Q: What does MACE-MPA-0 (machine-learned potential) give for ZrSn3Se6Te2 [P3m1] (remark: doubtful: it includes the strain energy of another functional's geometry)?
A: The ΔH<sub>f</sub> is -0.53 eV per atom.

Q: What does r2SCAN meta-GGA give for trigonal Fe<sub>7</sub>SnAl<sub>4</sub> [No. 164]?
A: The ΔH<sub>f</sub> is -0.09 eV per atom.

Task: estimate the PET-OMat-S (machine-learned potential) result for triclinic Rh<sub>4</sub>Pt<sub>6</sub>NiRu [No. 2].
Answer: ΔH<sub>f</sub> -0.01 eV per atom

Q: What does r2SCAN meta-GGA give for rhombohedral K<sub>2</sub>CdSnCl<sub>6</sub> [No. 146]?
A: The ΔH<sub>f</sub> is -1.63 eV per atom.

Q: What does HSE06 hybrid DFT give for monoclinic Mo<sub>2</sub>WCo<sub>3</sub>AlGe<sub>2</sub> [No. 6] (remark: doubtful: it includes the strain energy of another functional's geometry)?
A: The ΔH<sub>f</sub> is 0.18 eV per atom.

Task: estimate the SCAN result for orthorhombic Hg<sub>2</sub>Cd<sub>2</sub>S<sub>3</sub>Se [No. 25].
Answer: ΔH<sub>f</sub> -0.46 eV per atom

Task: estimate the DFT (PBEsol) result for tetragonal CsRbHgTe [No. 93].
Answer: ΔH<sub>f</sub> -0.73 eV per atom

Q: What does SevenNet-l3i5 (machine-learned potential) give for triclinic CuSiF<sub>6</sub> [No. 2]?
A: The ΔH<sub>f</sub> is -2.54 eV per atom.